Relaxed structures from a DFT study of a Si vacancy near the interface of HfO2 on Si(001)

They can include metastable forms and reference structures, such as a clean host or a free molecule. Learned potentials proposed many of the starting structures, and made any amorphous part.

A periodic cell (H4Hf39O90Si103, charge -1, net moment 1 μB), relaxed in HSE06:
236
Lattice="10.8885 0 0 0 10.8885 0 -0.3885 -0.5417 31.6355" pbc="T T T"
O 1.338 9.292 0.221
O 1.196 4.097 0.316
Si 7.638 8.336 0.416
Si 0.173 10.426 0.441
Si 5.378 10.67 0.474
Si 2.412 3.029 0.577
Si -0.009 5.142 0.692
Si 7.446 3.091 0.823
Si 5.847 4.901 0.764
Si 2.391 8.165 0.767
Si 1.241 1.266 1.711
Si 9.329 9.42 1.738
Si 6.545 1.243 1.944
Si 6.701 6.739 1.928
Si 3.947 9.45 1.931
Si 3.985 4.047 1.966
Si 9.307 3.981 1.962
Si 1.141 6.686 2.046
Si 2.554 -0.035 3.209
Si 10.72 2.548 3.173
Si 8.014 10.744 3.224
Si 5.218 2.601 3.333
Si 2.614 5.381 3.332
Si 8.051 5.42 3.339
Si 5.297 8.059 3.287
Si 10.609 8.092 3.263
Si 9.354 1.252 4.583
Si 1.188 3.954 4.552
Si 6.624 4.015 4.621
Si 1.158 9.473 4.552
Si 3.881 1.246 4.665
Si 3.948 6.744 4.698
Si 9.366 6.741 4.732
Si 6.691 9.337 4.689
Si 8.023 2.669 5.949
Si 2.529 8.124 5.949
Si 2.496 2.619 5.96
Si 10.776 5.353 5.96
Si 5.313 10.783 5.957
Si 10.676 10.78 5.955
Si 5.296 5.344 6.057
Si 7.958 7.904 6.207
Si 1.154 1.264 7.301
Si 6.63 1.319 7.303
Si 3.84 3.995 7.303
Si 9.37 4.058 7.302
Si 1.186 6.766 7.333
Si 3.948 9.427 7.3
Si 9.336 9.431 7.362
Si 6.679 6.356 7.729
Si 2.58 -0.058 8.631
Si 5.263 2.711 8.644
Si 10.722 2.695 8.636
Si 7.977 -0.042 8.674
Si 2.544 5.409 8.686
Si 5.283 8.041 8.698
Si 10.695 8.095 8.725
Si 6.621 4.417 9.604
Si 9.225 6.623 9.808
Si 3.885 1.338 9.987
Si 9.322 1.4 9.979
Si 1.153 4.061 10.032
Si 1.183 9.533 9.981
Si 6.598 9.476 10.027
Si 3.856 6.811 10.069
Si 7.978 2.985 11.105
Si 10.724 0.043 11.311
Si 5.295 5.438 11.301
Si 10.673 5.495 11.313
Si 7.999 8.055 11.272
Si 5.234 -0.001 11.352
Si 2.535 2.697 11.363
Si 2.514 8.211 11.377
Si 6.593 1.575 12.472
Si 9.326 9.517 12.528
Si 3.936 4.068 12.664
Si 9.344 4.126 12.697
Si 1.201 6.799 12.69
Si 6.624 6.77 12.733
Si 1.177 1.358 12.759
Si 3.877 9.533 12.765
Si 7.976 0.145 13.689
Si 10.663 8.191 13.918
Si 2.643 5.454 14.036
Si 5.272 2.739 14.063
Si -0.153 2.78 14.096
Si 7.982 5.412 14.141
Si 5.226 8.122 14.087
Si 2.528 0.011 14.162
Si 6.674 9.68 15.062
Si 9.23 1.36 15.235
Si 9.443 6.809 15.368
Si 1.103 9.452 15.387
Si 3.962 1.353 15.51
Si 1.3 4.136 15.457
Si 6.585 4.063 15.545
Si 3.923 6.757 15.581
Si 8.096 8.415 16.359
Si 10.313 -0.245 16.512
Si 1.977 7.646 16.6
Si 5.543 0.029 16.7
Si 7.67 2.329 16.714
Si 0.32 5.903 16.668
Si 2.908 3.009 16.844
Si 5.141 5.241 17.056
O 9.16 9.537 17.162
O 6.63 1.149 17.274
O 6.951 7.759 17.269
O 4.022 4.064 17.533
H 8.369 2.867 17.908
O 5 9.949 17.936
O 10.587 0.45 17.987
H 2.178 8.07 18.005
O 2.351 2.354 18.243
O -0.029 5.445 18.184
O 5.751 5.795 18.483
Hf 5.984 8.028 18.997
Hf 9.233 10.247 19.274
Hf 1.005 1.419 19.418
O 7.732 8.988 19.4
O 1.684 10.326 19.521
O 3.918 7.924 19.566
Hf 3.692 10.03 19.681
O 10.583 2.859 19.768
O 8.084 0.899 19.876
O 4.328 1.095 19.938
Hf 10.128 4.878 19.931
O 8.593 6.168 19.852
O 5.97 3.035 20.044
Hf 3.936 3.2 20.192
O 10.114 8.775 20.299
Hf 6.835 4.982 20.431
O 2.486 4.596 20.481
O 8.513 3.794 20.62
O 5.499 9.765 20.607
O 10.496 0.403 20.749
O 6.524 7.143 20.712
Hf 6.246 0.932 20.766
O 2.088 2.008 21.037
O 4.82 5.086 21.036
Hf 3.35 6.647 21.127
Hf 8.382 7.867 21.16
Hf 9.222 2.032 21.348
O 0.34 5.293 21.532
Hf 0.861 9.604 21.458
O 1.524 7.668 21.573
O 2.949 10.1 21.611
O 7.627 9.894 21.896
O 7.336 1.947 22.18
O 4.031 2.916 22.226
Hf 1.665 3.831 22.27
O 4.432 7.697 22.318
O 9.146 6.382 22.426
O -0.222 2.833 22.548
O 6.906 4.969 22.482
O 5.25 0.503 22.637
Hf 3.2 0.889 22.725
Hf 5.709 9.138 22.749
O 3.047 5.462 22.929
O 10.202 8.76 22.854
Hf 0.168 6.784 22.995
O 1.092 -0.221 23.247
Hf 5.024 4.551 23.212
O 7.417 7.973 23.246
O 9.235 0.771 23.412
O 2.04 2.276 23.66
Hf 8.627 9.761 23.719
Hf 7.848 6.02 24.021
Hf 0.216 1.495 24.078
Hf 6.796 1.501 24.092
O 0.876 5.06 24.058
O 1.648 7.742 24.348
O 5.976 3.248 24.372
O 6.674 10.37 24.42
O 3.325 -0.238 24.481
O 5.75 5.996 24.521
O 9.947 6.658 24.844
O 4.988 8.594 24.763
Hf 2.625 6.003 24.95
O 3.681 4.258 25.093
O 8.559 4.425 25.233
Hf 1.677 9.595 25.258
O 0.262 2.866 25.543
O 5.146 1.348 25.618
O 8.855 9.611 25.712
O 0.745 0.416 25.783
O 7.988 1.515 25.78
Hf 10.53 4.81 25.776
O 7.67 7.048 25.847
Hf 4.804 10.279 25.894
Hf 5.696 7.261 26.112
Hf 4.392 3.006 26.413
O 3.678 6.83 26.497
O 1.431 5.668 26.553
Hf 9.434 7.775 26.573
O 0.356 8.734 26.718
O 3.071 9.505 26.776
Hf 7.827 3.278 26.878
O 5.965 4.16 26.919
O 6.234 9.186 27.06
Hf 8.034 -0.146 27.334
Hf 0.503 1.825 27.362
O 2.53 2.691 27.357
O 9.808 3.39 27.368
O 9.919 5.994 27.522
O 9.848 0.491 27.875
O 4.53 0.298 27.965
O 7.143 1.683 28.061
Hf 2.371 6.647 28.133
O 6.13 6.715 28.132
O 8.931 8.9 28.219
O 1.458 0.21 28.554
O 3.707 5.26 28.698
Hf -0.046 9.716 28.705
O 4.757 2.922 28.781
O 7.853 4.314 28.756
Hf 3.143 9.92 28.8
Hf 5.878 4.862 28.912
Hf 10.123 4.623 29.04
O 1.661 8.447 28.982
O 0.556 2.966 29.096
O 6.957 -0.475 29.197
Hf 2.529 3.596 29.186
O 1.236 5.347 29.19
O 4.379 8.421 29.247
Hf 6.362 8.456 29.209
Hf 5.67 1.141 29.307
O 7.479 7.328 30.515
O 10.257 10.187 30.546
O 4.481 -0.05 30.689
O 2.777 2.408 30.771
O 5.41 4.773 30.831
O 9.82 5.083 30.94
H 7.25 2.191 30.974
H 2.64 6.938 31.242
O 6.095 8.978 31.604

A periodic cell (H8Hf78O180Si207, charge +2), relaxed in HSE06:
473
Lattice="10.8885 10.8885 0 -10.8885 10.8885 0 -0.3885 -0.5417 31.6355" pbc="T T T"
O -4.326 9.628 0.059
O 6.57 9.631 0.069
O 1.399 9.379 0.2
O 1.384 20.262 0.19
O 1.218 4.153 0.335
O 1.214 15.04 0.339
Si -3.211 8.416 0.422
Si 7.683 8.418 0.421
Si 0.202 10.478 0.414
Si 0.2 21.374 0.41
Si -5.421 10.786 0.519
Si 5.484 10.794 0.538
Si 2.426 3.074 0.572
Si 2.424 13.963 0.575
Si 0.011 5.202 0.673
Si 2.46 8.25 0.723
Si -5.013 15.855 0.742
Si 0.004 16.089 0.667
Si 2.448 19.138 0.714
Si -3.391 14.079 0.795
Si 7.5 14.069 0.817
Si 5.877 15.849 0.753
Si 1.258 1.32 1.7
Si -1.505 9.486 1.734
Si 9.38 9.487 1.729
Si 1.261 12.205 1.704
Si 4.017 4.101 1.943
Si -4.159 6.805 1.906
Si 6.729 6.807 1.902
Si -6.907 9.539 1.895
Si 3.992 9.542 1.907
Si -4.274 12.259 1.949
Si -1.542 4.056 1.972
Si 1.198 6.765 1.987
Si 6.62 12.25 1.984
Si -1.546 14.938 1.965
Si 4.009 14.982 1.954
Si 1.179 17.653 1.973
Si -0.124 2.615 3.171
Si -5.571 8.14 3.239
Si -0.211 8.156 3.232
Si -8.306 10.916 3.193
Si -2.814 10.876 3.17
Si 2.586 10.916 3.204
Si 8.092 10.857 3.194
Si -0.129 13.504 3.172
Si -0.211 19.054 3.224
Si 2.639 5.441 3.295
Si -2.81 5.494 3.323
Si 5.325 8.132 3.252
Si -5.643 13.563 3.329
Si 5.254 13.572 3.346
Si 2.62 16.346 3.285
Si -2.813 16.378 3.312
Si 1.228 4.026 4.546
Si -4.185 9.518 4.548
Si 1.2 9.532 4.54
Si 1.23 14.899 4.547
Si 1.195 20.425 4.539
Si -4.226 4.092 4.608
Si -6.939 6.819 4.634
Si 6.699 9.495 4.579
Si -1.467 12.201 4.584
Si 9.409 12.209 4.587
Si -4.231 14.976 4.589
Si -1.473 6.819 4.678
Si 3.964 6.824 4.655
Si -6.991 12.215 4.653
Si 3.903 12.213 4.658
Si -1.481 17.708 4.662
Si -2.854 2.703 5.927
Si -0.102 5.403 5.941
Si -8.332 8.184 5.929
Si 2.55 8.169 5.945
Si -5.573 10.847 5.926
Si 5.327 10.85 5.944
Si -2.895 13.577 5.924
Si -0.095 16.335 5.943
Si -0.144 -0.027 5.951
Si 2.541 2.697 5.971
Si -5.588 5.438 5.975
Si 5.306 5.388 6.001
Si 8.04 8.138 6.017
Si -2.872 8.176 5.967
Si -0.149 10.849 5.961
Si 2.559 13.6 5.982
Si -1.388 14.838 7.187
Si 1.188 1.341 7.314
Si -1.494 4.063 7.281
Si 3.902 4.059 7.33
Si -4.227 6.808 7.309
Si 1.222 6.779 7.316
Si 6.62 6.797 7.34
Si -6.946 9.507 7.286
Si -1.511 9.507 7.333
Si 3.942 9.506 7.276
Si 9.376 9.531 7.335
Si -4.229 12.209 7.304
Si 1.202 12.224 7.292
Si 6.666 12.235 7.299
Si 3.936 14.959 7.327
Si 1.252 17.674 7.32
Si -2.851 5.436 8.623
Si -8.307 10.875 8.62
Si 2.58 10.868 8.646
Si -5.568 13.61 8.641
Si -0.17 19.011 8.64
Si -0.161 2.71 8.661
Si 2.566 5.428 8.701
Si -5.608 8.145 8.657
Si -0.157 8.131 8.674
Si 5.27 8.139 8.7
Si -2.878 10.862 8.685
Si 8.007 10.882 8.69
Si -0.144 13.587 8.704
Si 5.3 13.585 8.669
Si 2.592 16.318 8.699
Si -4.191 15.036 9.946
Si -1.515 1.368 10.022
Si -4.211 4.093 9.977
Si 1.188 4.056 10.041
Si -6.928 6.787 10.046
Si -1.518 6.763 10.027
Si -9.659 9.506 9.996
Si -4.268 9.498 10.027
Si 1.224 9.509 9.991
Si 6.608 9.527 10.032
Si -6.972 12.233 10.013
Si -1.513 12.231 10.024
Si 3.907 12.225 10.012
Si 1.22 14.947 10.043
Si 3.922 6.791 10.055
Si -1.51 17.69 10.065
Si -0.124 -0.004 11.328
Si -2.863 2.761 11.35
Si -0.115 10.882 11.347
Si -2.826 13.689 11.312
Si 2.555 2.685 11.384
Si -5.565 5.401 11.38
Si -0.16 5.418 11.41
Si 5.328 5.434 11.362
Si -2.928 8.095 11.36
Si 7.906 8.084 11.356
Si -8.312 8.157 11.36
Si 2.558 8.168 11.382
Si -5.642 10.867 11.373
Si 5.226 10.87 11.396
Si 2.562 13.565 11.404
Si -0.174 16.277 11.394
Si -1.527 9.5 12.583
Si 9.376 9.479 12.564
Si 6.59 12.327 12.622
Si -4.304 12.359 12.589
Si 3.953 4.034 12.7
Si 1.24 6.778 12.725
Si 3.954 14.923 12.716
Si 1.242 17.675 12.705
Si 1.204 1.326 12.78
Si -1.519 4.068 12.79
Si -4.251 6.737 12.799
Si 6.624 6.734 12.824
Si -6.997 9.501 12.778
Si 3.883 9.496 12.792
Si 1.203 12.218 12.792
Si -1.516 14.956 12.808
Si 7.982 10.917 13.783
Si -2.89 10.964 13.777
Si -0.198 19.03 13.949
Si -0.199 8.155 13.958
Si -0.126 2.725 14.15
Si 2.655 5.421 14.073
Si -5.66 8.096 14.122
Si 5.212 8.094 14.143
Si -5.607 13.601 14.114
Si 5.278 13.587 14.131
Si 2.644 16.295 14.072
Si -2.888 5.376 14.199
Si -8.343 10.863 14.178
Si 2.544 10.864 14.195
Si -0.118 13.616 14.167
Si -2.889 16.265 14.211
Si -4.215 9.624 15.118
Si 6.675 9.598 15.142
Si -1.645 1.308 15.267
Si -1.649 12.22 15.287
Si -1.43 6.779 15.4
Si -9.768 9.422 15.409
Si 1.118 9.425 15.422
Si -1.421 17.663 15.405
Si 1.308 4.097 15.483
Si -6.924 12.206 15.529
Si 3.964 12.201 15.548
Si 1.309 14.99 15.5
Si -4.288 4.031 15.589
Si -6.966 6.728 15.599
Si 3.919 6.721 15.619
Si -4.297 14.922 15.594
Si 8.101 8.348 16.428
Si -2.791 8.366 16.412
Si -0.571 10.604 16.547
Si 10.318 10.595 16.545
Si 1.98 7.616 16.634
Si 1.989 18.507 16.627
Si 0.327 5.867 16.693
Si -5.347 10.887 16.729
Si 5.545 10.881 16.738
Si 0.336 16.758 16.705
Si -3.212 13.187 16.766
Si 7.684 13.176 16.751
Si 2.899 2.966 16.862
Si 2.906 13.856 16.873
Si 5.129 5.205 17.093
Si 5.138 16.095 17.082
O -1.724 9.497 17.177
O 9.171 9.485 17.18
O -3.942 7.697 17.294
O 6.968 7.66 17.318
O -4.261 12.008 17.289
O 6.636 12.002 17.288
O 4.016 4.019 17.526
O 4.022 14.916 17.526
H -2.486 2.811 17.935
O -5.91 9.919 17.936
O 4.989 9.909 17.945
O -0.308 0.416 18.001
H 2.189 8.034 18.036
O -0.308 11.31 18.005
H -2.515 13.725 17.957
H 2.198 18.942 18.024
O 2.323 2.3 18.229
O -0.033 5.402 18.191
O -0.031 16.305 18.204
O 2.334 13.206 18.251
O -5.166 5.769 18.499
O 5.714 5.757 18.513
Hf -4.924 8.004 19.03
Hf 5.966 7.999 19.036
Hf -1.668 10.228 19.296
Hf 9.221 10.227 19.296
Hf 0.991 1.396 19.445
O -3.172 8.971 19.398
O 7.715 8.973 19.401
Hf 0.991 12.286 19.449
O -9.227 10.294 19.524
O 1.663 10.296 19.524
O -6.992 7.894 19.562
O 3.898 7.892 19.565
Hf -7.223 10.003 19.697
Hf 3.666 10 19.701
O -0.323 2.833 19.769
O -2.317 6.143 19.841
O -0.323 13.723 19.771
O -2.318 17.03 19.847
Hf -0.785 4.851 19.946
O -2.814 11.774 19.875
O 8.074 11.773 19.875
O 4.322 11.949 19.939
O -6.565 11.951 19.938
O -4.922 13.9 20.036
O 5.963 13.9 20.033
Hf -0.784 15.74 19.954
Hf -6.946 14.057 20.233
Hf 3.938 14.057 20.227
O -0.786 8.745 20.294
O -0.787 19.633 20.296
Hf -4.067 4.951 20.448
O 2.478 4.559 20.483
O 2.474 15.447 20.486
Hf -4.065 15.838 20.453
O -2.39 3.771 20.636
O -5.407 9.719 20.597
O 5.481 9.719 20.604
O -2.388 14.659 20.645
O -4.377 7.118 20.726
O 6.512 7.119 20.734
O -0.408 0.376 20.761
O -0.407 11.265 20.762
Hf -4.65 11.77 20.773
Hf 6.238 11.772 20.772
O -8.804 12.868 21.046
O 4.805 15.944 21.047
O 4.807 5.054 21.055
Hf 3.324 6.611 21.129
O 2.083 12.866 21.051
Hf 3.323 17.501 21.128
Hf -2.514 7.843 21.162
Hf -2.513 18.733 21.166
Hf -1.689 2.005 21.363
Hf -1.688 12.892 21.368
O 0.328 5.272 21.526
Hf -10.047 9.572 21.462
Hf 0.841 9.571 21.463
O 0.329 16.162 21.533
O 1.504 7.641 21.569
O -7.959 10.075 21.617
O 2.929 10.075 21.62
O 1.505 18.53 21.572
O -3.29 9.892 21.885
O 7.601 9.891 21.888
O -3.583 12.814 22.177
O 7.306 12.817 22.174
O -6.847 13.762 22.249
O 4.038 13.766 22.245
Hf 1.64 3.808 22.274
O -6.482 7.668 22.31
O 4.405 7.669 22.312
Hf 1.643 14.697 22.279
O -1.767 6.351 22.413
O -1.766 17.241 22.416
O -0.237 2.814 22.545
O -4 4.946 22.488
O -0.235 13.703 22.547
O -3.998 15.831 22.494
O -5.656 11.347 22.634
O 5.234 11.351 22.635
Hf -5.203 9.103 22.747
Hf 5.686 9.103 22.747
Hf -7.702 11.752 22.733
Hf 3.189 11.755 22.732
O -0.724 8.733 22.835
O -0.723 19.623 22.838
O 3.025 5.432 22.926
O 3.027 16.322 22.927
Hf 0.141 6.76 22.99
Hf 0.142 17.651 22.994
O -3.484 7.963 23.24
O 7.405 7.964 23.244
Hf -5.879 15.417 23.228
Hf 5.01 15.417 23.224
O -9.827 10.627 23.259
O 1.06 10.624 23.262
O -1.669 11.646 23.388
O 9.216 11.648 23.392
O 2.019 2.25 23.659
Hf -2.285 9.751 23.708
Hf 8.604 9.751 23.71
O 2.021 13.138 23.662
O 0.847 5.038 24.045
Hf -3.068 6.009 24.017
O 0.85 15.927 24.049
Hf -3.068 16.899 24.02
Hf 0.196 1.472 24.078
Hf -4.123 12.381 24.087
Hf 0.197 12.361 24.079
Hf 6.771 12.383 24.085
O 1.616 7.716 24.336
O 1.618 18.604 24.34
O -4.237 10.357 24.434
O 6.65 10.36 24.435
O -4.897 14.141 24.4
O 5.994 14.142 24.392
O -5.17 5.991 24.512
O 5.717 5.993 24.512
O -7.592 10.627 24.476
O 3.297 10.63 24.476
O -5.924 8.574 24.746
O 4.964 8.576 24.745
O -0.974 6.645 24.831
O -0.974 17.535 24.834
Hf 2.6 5.979 24.934
Hf 2.603 16.866 24.937
O 3.657 4.233 25.083
O 3.659 15.121 25.085
O -2.358 4.416 25.209
Hf -9.246 9.576 25.23
Hf 1.642 9.577 25.224
O -2.356 15.305 25.209
O 0.229 2.848 25.534
O 0.228 13.737 25.535
O -5.78 12.232 25.581
O 5.113 12.236 25.584
O -2.043 9.603 25.695
O 8.844 9.603 25.698
Hf -0.397 4.788 25.758
O -10.163 11.287 25.783
O 0.726 11.287 25.784
O -2.913 12.399 25.756
O 7.976 12.4 25.76
Hf -0.395 15.678 25.759
O -3.255 7.029 25.853
Hf -6.087 10.27 25.86
Hf 4.805 10.274 25.858
O -3.256 17.916 25.856
Hf -5.23 7.245 26.107
Hf 5.656 7.248 26.106
Hf -6.53 13.878 26.412
Hf 4.358 13.878 26.417
O 1.392 5.623 26.525
O -7.25 6.805 26.494
O 3.636 6.806 26.49
O 1.395 16.513 26.529
Hf -1.487 7.763 26.559
Hf -1.488 18.652 26.561
O 0.333 8.714 26.712
O -7.826 9.455 26.739
O 3.064 9.453 26.733
O 0.332 19.603 26.715
Hf -3.109 3.29 26.848
Hf -3.111 14.179 26.844
O -4.972 4.182 26.906
O -4.974 15.071 26.904
O -4.679 9.183 27.043
O 6.207 9.185 27.043
O 2.49 2.685 27.348
Hf -2.878 10.764 27.295
Hf 8.011 10.766 27.298
O 2.488 13.574 27.35
Hf 0.47 1.819 27.352
O -1.126 3.378 27.352
Hf 0.469 12.707 27.352
O -1.128 14.265 27.352
O -0.994 5.982 27.507
O -0.994 16.87 27.507
O -1.064 0.478 27.863
O -6.403 11.202 27.93
O 4.483 11.203 27.935
O -1.066 11.365 27.864
O -3.775 12.597 28.018
O 7.117 12.599 28.024
Hf 2.277 6.606 28.093
O -4.823 6.739 28.143
O 6.058 6.743 28.143
Hf 2.281 17.497 28.098
O -1.993 8.886 28.208
O 8.896 8.888 28.21
O -9.46 11.085 28.54
O 1.426 11.084 28.54
O -3.077 4.336 28.736
O 3.645 5.272 28.703
Hf -0.086 9.705 28.682
Hf -7.791 9.891 28.7
Hf 3.093 9.889 28.688
O -3.079 15.226 28.731
O 3.646 16.162 28.711
Hf -0.084 20.595 28.684
O -6.173 13.831 28.764
O 4.713 13.83 28.763
Hf -5.061 4.877 28.89
Hf -5.062 15.768 28.885
Hf -0.829 4.608 29.022
O -9.242 8.418 28.955
O 1.644 8.415 28.951
Hf -0.83 15.495 29.019
O 0.508 2.952 29.092
O 0.507 13.841 29.092
Hf 2.482 3.594 29.17
O 1.174 5.328 29.184
Hf -4.495 8.494 29.177
Hf 6.391 8.498 29.178
O -3.932 10.45 29.154
O 6.957 10.451 29.155
Hf 2.481 14.483 29.173
O 1.173 16.217 29.186
Hf -5.256 12.042 29.264
Hf 5.634 12.043 29.27
O -6.449 8.584 29.364
O 4.44 8.601 29.376
O -3.385 7.405 30.53
O 7.499 7.405 30.528
O -0.645 10.206 30.534
O 10.237 10.214 30.532
O -5.486 4.809 30.825
O -6.267 11.034 30.794
O 4.648 11.057 30.821
O -8.124 13.318 30.767
O 2.759 13.317 30.768
O -5.492 15.715 30.819
O -1.09 5.097 30.936
O -1.104 15.974 30.932
H -3.546 13.175 30.97
H 7.332 13.151 30.992
H 2.716 7.028 31.204
H 2.701 17.908 31.198
